A surface Al atom (bonded to 5 O; 1.5 Å below the adsorbate-free surface's top heavy atom) beside intact adsorbed SiHCl3 on bare α-Al2O3 (0001) substrate (coverage 0.73 per nm²) was studied in HSE06 ΔSCF on r2SCAN+rVV10 geometries (remark: its lab check passed, but had no case like this; its calibration, in a metal, may not carry over; at best metastable, as a reacted form is lower; a bond of the surface opens), where its E_B(Al 2p3/2) (adsorbate-free surface E_vac = 0, calibrated to one experimental line) equals 78.81 eV.